Calculated properties

Compound & Case & Functional & Remark & Single-point removal energy of neutral HCl with no geometry optimization [eV] \\
\hline
α-quartz SiO$_{2}$ (0001) face, 9.7 geminal silanols per square nanometre, after adding 4.2 HCl units per square nanometre & recoil ejection of HCl from the surface, HCl kicked as a whole along the outward surface normal, no covalent bonds to the surface, H 0.93 Å below the highest atom, 1.44 nm² cell, 0 K & RPBE on r2SCAN geometries & not checked against measurements & 0.03 \\